Calculated properties

## strontium hafnium nitride (SrHfN₂) (No. 129)
r²SCAN results
volume per atom: 16.6 Å3/atom

## zinc phosphide (ZnP) (No. 61)
r²SCAN results
volume per atom: 17.2 Å3/atom